Compound	Symmetry	Method	Remark	Magnetic moment [μB per atom]
C4 N4 Nb3 V1 Zr4	#99	r2SCAN	-	0.00
Bi1 Pd1 Pr4 Te3	#160	r2SCAN+rVV10	4f moments left out	0.00